Computed values

Compound; Method; Remark; Result
film of orthorhombic MgGeN2(010) on monoclinic La2Si2O7(011); r2SCAN+rVV10; -; "separation work 1.25 J/m²; shortest interatomic distance across the interface 1.98 Å; potential step due to the interface dipole 2.70 eV"
film of orthorhombic CuTe(001) on hexagonal Pm(0001); r2SCAN+rVV10; -; "separation work 2.05 J/m²; shortest interatomic distance across the interface 3.11 Å; Φ(CuTe) − Φ(Pm) 1.33 eV"
P6/mmm YCu5(10-10) on Pmc21 AlGaN2(100) [wurtzite (11-20)], fit 4; r2SCAN+rVV10; this method failed a lab check: work of separation; separation work 2.37 J/m²
P63mc CdS(10-10) on I41/amd HfSiO4(100); r2SCAN+rVV10; -; "separation work 0.383 J/m²; shortest interatomic distance across the interface 2.42 Å; potential step due to the interface dipole 0.643 eV"
film of monoclinic HfZrO4(102) [ferroelectric hafnia (210)] on rhombohedral RbHoSe2(10-14); r2SCAN+rVV10; -; "separation work 1.09 J/m²; shortest interatomic distance across the interface 2.17 Å; potential step due to the interface dipole 0.227 eV"
Fm-3m CdF2(111) on P-3m1 SrMg2As2(0001); r2SCAN+rVV10; -; "separation work 0.989 J/m²; shortest interatomic distance across the interface 1.94 Å; potential step due to the interface dipole 0.872 eV"
film of TiO2(112) [I4_1/amd] on tetragonal BaSrTi2O6(110) [perovskite (100)]; r2SCAN+rVV10; -; "separation work 1.59 J/m²; shortest interatomic distance across the interface 1.84 Å; potential step due to the interface dipole 1.23 eV"
film of rhombohedral HgIn(10-14) on orthorhombic AlGaN2(010) [wurtzite (10-10)]; r2SCAN+rVV10; this method failed a lab check: work of separation; separation work 1.34 J/m²
film of cubic RbCaF3(100) on tetragonal Rb2CaH4(001); r2SCAN+rVV10; -; "separation work 0.899 J/m²; shortest interatomic distance across the interface 2.23 Å; potential step due to the interface dipole -0.297 eV"
film of face-centered cubic Ag(100) on trigonal La2O2S(0001); r2SCAN+rVV10; this method failed a lab check: work of separation; separation work 0.754 J/m²
Ba(110) on KBr(110); r2SCAN+rVV10; this method failed a lab check: a work of adhesion's change between two substrates; "ideal work of separation (W_sep) 0.360 J/m²; adhesion energy W_ad (capped at twice the metal's surface energy) 0.356 J/m²; Young's contact angle 96.2 deg"
Fm-3m SrO(100) on Fm-3m LaN(100); r2SCAN+rVV10; -; "separation work 1.55 J/m²; shortest interatomic distance across the interface 2.61 Å; potential step due to the interface dipole -0.888 eV"
film of fcc Au(111) on cubic BeS(100), lattice match 2; r2SCAN+rVV10; this method failed a lab check: work of separation; separation work 0.951 J/m²
film of antifluorite Na2O(111) on cubic Li2S(111), lattice match 2; r2SCAN+rVV10; -; "separation work 0.678 J/m²; shortest interatomic distance across the interface 1.76 Å; potential step due to the interface dipole -0.753 eV"
film of orthorhombic RuSb2(010) on rhombohedral CdCl2(0001); r2SCAN+rVV10; -; "separation work 0.213 J/m²; shortest interatomic distance across the interface 3.74 Å; potential step due to the interface dipole 0.120 eV"
film of rock-salt LiF(100) on orthorhombic Rb2PtS2(011); r2SCAN+rVV10; -; "separation work 0.308 J/m²; shortest interatomic distance across the interface 2.83 Å; potential step due to the interface dipole 0.310 eV"